trigonal Ta₂W₃Co₄ (space group P-3m1) by HSE06 hybrid DFT → net magnetic moment μ 0.93 μB/atom
fluorite americium(IV) oxide by r²SCAN-L → net magnetic moment μ 1.67 μB/atom
Ni2CoAl3 (space group P3m1) by WC → net magnetic moment μ 0.24 μB/atom
SnV2S5Te (space group P3m1), +1.5% biaxial strain in the (0001) plane by rev-vdW-DF2 → net magnetic moment μ 0.13 μB/atom
rhombohedral MgMn₄S₃Se₂ (space group R3m) by HSE06 hybrid DFT (remark: not the ground state) → net magnetic moment μ 2.00 μB/atom
trigonal TiMnCrO₆ (space group P312), under +3.6% shear between [0001] and [1-100] by DFT (PBEsol) (remark: not the ground state) → net magnetic moment μ 0.56 μB/atom
RePt2SSe5 (space group P3m1) by BEEF-vdW (remark: doubtful: it relaxed to a cell whose proportions differ from the given one's by over 8%) → net magnetic moment μ 0.11 μB/atom
MgMn2O4 (space group R3m) by DFT-LDA (remark: not the ground state) → net magnetic moment μ 0.96 μB/atom; vs expt.: MgMn2O4 (phase not stated): saturation moment per atom = 0.029 μB (4.2 K, approximate)
rhombohedral FeIr₂Zn (space group R-3m), moments at tetrahedral angles by DFT (PBEsol) → net magnetic moment μ 0.00 μB/atom
rhombohedral Mn₆Zn₇ (space group R-3m) by DFT-LDA (remark: not the ground state) → net magnetic moment μ 1.47 μB/atom
FeAgO4 (space group I-4), +1.6% biaxial strain in the (100) plane, other dimensions held by r2SCAN meta-GGA → net magnetic moment μ 0.18 μB/atom
tetragonal CoNi₄Fe₃ (space group I4/mmm) by v2-sregTM (remark: doubtful) → net magnetic moment μ 1.52 μB/atom